First-principles data

Q: What does DFT (PBEsol) give for Ru3IrGa4 in Im-3m?
A: The transverse sound velocity vt of the polycrystalline aggregate is 2.908 km s⁻¹ and the ΘD (elastic) is 407.3 K.

Q: What does HSE06 hybrid DFT give for monoclinic Ta₆C₅ in C2/m (under biaxial strain of -2% in the (001) plane)?
A: The calculated band-gap energy is 0.00 eV.

Task: estimate the r2SCAN meta-GGA result for B2 rhodium aluminide in Pm-3m (-3% (110) biaxial strain, out-of-plane dimension fixed) (remark: without LO-TO splitting).
Answer: maximum zone-center phonon frequency (no LO-TO splitting) 352 1/cm

Q: What does PET-OMat-S (machine-learned potential) give for orthorhombic SiGe in Iba2?
A: The highest phonon frequency at q = 0 for the cell used in the calculation is 412.7 1/cm and the mixing energy relative to Si and Ge in the Ia-3 structure is 31.59 meV/atom.

Q: What does DFT (PBEsol) give for rhombohedral Au₃NbSe₃Te in R3m?
A: The cell volume per atom is 27.5 Å3/atom.

Q: What does HSE06 hybrid DFT give for hexagonal Cd₂MnS₃ in P6₃mc (remark: not the ground state)?
A: The largest single-site spin moment (m_max) is 4.529 μB.

Q: What does optB88-vdW give for monoclinic PtCoSi₂ in P2₁?
A: The electronic density of states near the Fermi level (within about 0.2 eV) is 0.387 states/eV per atom.

Task: estimate the DFT (PBEsol) result for MnP-type nickel monogermanide (-3% (001) biaxial strain, out-of-plane dimension fixed).
Answer: electronic density of states near the Fermi level (within about 0.2 eV) 0.299 states/eV per atom, E_strained − E_unstrained 29.75 meV/atom and direction-averaged in-plane stress σip (positive for tension) -13.11 GPa

Q: What does DFT (PBEsol) give for monoclinic SrGaTaO₅ in C2/c (remark: without LO-TO splitting)?
A: The maximum zone-center phonon frequency (no LO-TO splitting) is 897 1/cm.

Task: estimate the LDA+U+SOC result for hexagonal LaHCl₂ in P6₃/mmc.
Answer: calculated band-gap energy 3.80 eV

Q: What does DFT (PBEsol) give for SnWO5 in Amm2 (on the lattice of IrWO5) (remark: without LO-TO splitting)?
A: The maximum zone-center phonon frequency (no LO-TO splitting) is 1041 1/cm.

Task: estimate the r2SCAN meta-GGA result for orthorhombic In₄GaAsSb₄ in Imm2 (remark: without LO-TO splitting).
Answer: maximum zone-center phonon frequency (no LO-TO splitting) 209 1/cm